{"compound": "ZrZnCu₂Se₄", "space_group": "No. 121", "method": "r2SCAN", "remark": "doubtful", "low-frequency dielectric constant": 11.9}
{"compound": "TlAuScLi", "space_group": "No. 216", "method": "PET-MAD-S 1.6 (machine-learned potential)", "frequency of the lowest Γ-point optical mode (negative values denote imaginary frequencies) [cm-1]": 103.3}